DFT (PBEsol) run on α-cristobalite SiO2(101) surface with 4.9 single silanol groups per nm², band of the O-H stretch of hydrogen-bonded OH bonded to Si (the higher in wavenumber of 2 such; one mode per cell) at the reacting site after the step Si-O-H* + HfCl4 → Si-O-HfCl3* + HCl (earlier: SiCl4 binds at O-H and loses Cl as HCl, then H2O replaces the grafted group's Cl with OH, releasing HCl (three times)), 1.6 nm² surface cell (remark: the product may have lower forms) finished: avg. bond length (stretching bonds) = 0.998 Å